At the rev-vdW-DF2 level, the band of the twist of SiH2 bonded to C and Si (one mode per cell) at the reacting site after the step Si2H6(g) → Si2H5* + H* (at the two atoms of one dimer (bare Si and bare C)) on clean 2×1-reconstructed Si(001) surface (2.4 nm² per periodic cell) (remark: not checked against measurements; the product may have lower forms) shows an out-of-plane IR intensity per cell of 1.0 km/mol.
According to r2SCAN+rVV10, the band of the O-H stretch of weakly hydrogen-bonded OH bonded to Si (one mode per cell) at the reacting site after the step O-H* + SiH2I2 → O-SiH2I* + HI on a-SiO2 with 4.1 surface OH sites per nm² (1.5 nm² per periodic cell) (remark: not checked against measurements; one small patch, and a learned potential made the glass; the product may have lower forms) has an out-of-plane IR intensity per cell of 10 km/mol.